Computed values

Crystal; Symmetry; System; Theory; Result
monoclinic ZrO₂; -; Ni replacing Zr (Ni_Zr), charge -1, spin 1/2, about C1 symmetry, nucleus: O with 2 Zr at 2.01 to 2.09 Å and 1 Ni at 2.18 Å, 2.18 Å from the atom with the most spin; PBEsol on HSE06 geometries; "isotropic ¹⁷O hyperfine coupling a -53.9 MHz; axial ¹⁷O hyperfine coupling b (A∥ = a + 2b) -15.5 MHz; quadrupole coupling eQVzz/h of ¹⁷O -2.81 MHz; net spin on the atom (in its Voronoi cell) 0.101 electrons"
monoclinic HfO₂; P2₁/c; Ba–N defect pair (Ba_Hf–N_O), charge +2, spin 1/2, on the O site with 3 Hf at a mean 2.08 Å, about C1 symmetry, nucleus: O with 1 N at 1.34 Å, 2 Hf at 2.11 to 2.53 Å and 1 Ba at 2.46 Å, 1.34 Å from the atom with the most spin; DFT-HSE06; "isotropic ¹⁷O hyperfine coupling a -13.6 MHz; axial ¹⁷O hyperfine coupling b (A∥ = a + 2b) -26.4 MHz; quadrupole coupling eQVzz/h of ¹⁷O -12.6 MHz; field-gradient asymmetry η 0.44; net spin on the atom (in its Voronoi cell) 0.139 electrons; net s spin on the atom (in its PAW sphere) 0.002 electrons"
alpha-Al₂O₃; -; Ge–Zn defect pair (Ge_Al–Zn_Al), charge +1, spin 1/2, about C1 symmetry, nucleus: O with 3 Al at 1.87 to 1.94 Å and 1 Zn at 2.08 Å, 2.58 Å from the atom with the most spin; PBEsol on HSE06 geometries; "isotropic ¹⁷O hyperfine coupling a -17.0 MHz; axial ¹⁷O hyperfine coupling b (A∥ = a + 2b) -27.0 MHz; quadrupole coupling eQVzz/h of ¹⁷O -2.94 MHz; net spin on the atom (in its Voronoi cell) 0.168 electrons"
beta-Ga2O3; C2/m; Ca on Ga's site next to Ti on Ga's site, charge +1, spin 1/2, on the Ga site with 6 O at a mean 2.00 Å and the Ga site with 6 O at a mean 2.00 Å, about C1 symmetry, nucleus: O with 3 Ga at 1.84 to 1.97 Å, 2.79 Å from the atom with the most spin; PBEsol on HSE06 geometries; "isotropic ¹⁷O hyperfine coupling a -11.0 MHz; axial ¹⁷O hyperfine coupling b (A∥ = a + 2b) -18.1 MHz; quadrupole coupling eQVzz/h of ¹⁷O 3.18 MHz; net spin on the atom (in its Voronoi cell) 0.116 electrons"